Simulation summary

Formula	Symmetry	Functional	Lowest zone-centre optic mode frequency (negative when imaginary) [1/cm]
chalcopyrite zinc germanium diarsenide	-	PET-OMAD-S+D3(BJ) (machine-learned potential)	62.96
iron monoboride	Cmcm, #63	PET-OMat-S (machine-learned potential)	246.0